Computed values

When a Zn atom (with a share of the trapped electrons; neighbours O at 2.01, 2.02, 2.20 and 2.35 Å; nearest metal Zn at 2.38 Å; 4.31 Å from the defect) at interstitial H (charge -1; as a hydroxyl; nearest metals Zn at 2.5 Å, Ga at 2.7 Å, Zn at 2.7 Å, In at 2.8 Å and Zn at 2.8 Å) in amorphous InGaZnO4 is calculated with LAK ΔSCF on r2SCAN geometries (remark: not checked against measurements; a learned potential made the glass; metals trap two of the electrons, and in HSE06 such forms are almost never as stable as charge +1; includes a lasting rearrangement of the glass; without the cell's charged background, about 0.2 eV higher per unit of positive charge), the zinc 2p core-level binding energy minus its mean value in the film without defects is 0.02 eV.